Calculations on the gas-phase reaction SiH2Me2 + HF → SiH2MeF + CH4 with r²SCAN-D4//PBE0-D3(BJ) yield a reaction enthalpy at 298 K of -141.2 kJ mol⁻¹.
Calculations on the vapor-phase ligand metathesis of Al(CH3)3 with BH3 giving AlH(CH3)2 and BH2CH3 with CCSD(T)//ωB97X-D3(BJ) (remark: not checked against measurements) yield an enthalpy of reaction at 298 K of -8.9 kJ mol⁻¹.
With ωB97M-V//ωB97X-D3(BJ), we obtain for the formation of CoH(CH3)(CO)2(NO) from Co(CO)2(NO) and CH4 by gas-phase oxidative addition (remark: this method missed its lab check on transition metals' reaction enthalpies; spin-contaminated; a species has a lower, rearranged form; the path may end in a higher isomer of the product) an enthalpy of reaction at 298 K of 97.8 kJ mol⁻¹, a Gibbs free energy of the products relative to the reactants at 100 °C and 1 bar of 153.6 kJ mol⁻¹, a Gibbs free energy of the products relative to the reactants at 200 °C and 1 bar of 168.6 kJ mol⁻¹, a Gibbs free energy of the products relative to the reactants at 300 °C and 1 bar of 183.3 kJ mol⁻¹ and a Gibbs free energy of the products relative to the reactants at 400 °C and 1 bar of 197.8 kJ mol⁻¹.
With ωB97M(2)//PBE0-D3(BJ), we obtain for the gas-phase reaction CHF3 → CHF2 + F (remark: not checked against measurements) a reaction enthalpy at 298 K of 527.6 kJ mol⁻¹.
With PW6B95-D3(BJ)//ωB97X-D3(BJ), we obtain for the gas-phase abstraction MoO2I2 + SiH3 → MoO2I + SiH3I (remark: the same calculation in ωB97M-V missed its lab check on transition metals' reaction enthalpies) an enthalpy of reaction at 298 K of -28.6 kJ mol⁻¹.
Calculations on the gas-phase reaction MoCpMe(CO)3 + H2 → MoHMe(CO)3 + CpH with CCSD(T)//PBE0-D3(BJ) (remark: not checked against measurements) yield a reaction enthalpy at 298 K of 265.5 kJ mol⁻¹.
Calculations on the gas-phase protolysis SiHCl3 + (CH3)3CNH2 → SiCl3NHC(CH3)3 + H2 with ωB97M-V//ωB97X-D3(BJ) yield an enthalpy of reaction at 298 K of -68.5 kJ mol⁻¹, a Gibbs free energy of the products relative to the reactants at 100 °C and 1 bar of -49.0 kJ mol⁻¹, a Gibbs free energy of the products relative to the reactants at 200 °C and 1 bar of -43.5 kJ mol⁻¹, a Gibbs free energy of the products relative to the reactants at 300 °C and 1 bar of -38.3 kJ mol⁻¹ and a Gibbs free energy of the products relative to the reactants at 400 °C and 1 bar of -33.3 kJ mol⁻¹.
Calculations on the gas-phase reaction Al(Me-amd)(CH3)2 → AlH(CH3)2 + CH3NC(CH3)NCH2 (Me-amd: N,N'-dimethylacetamidinate) with PBE0-D3(BJ) (remark: the same calculation in ωB97M-V missed its lab check) yield a reaction enthalpy at 298 K of 329.6 kJ mol⁻¹ and a reaction entropy at 298 K and 1 bar of 185 J/(mol K).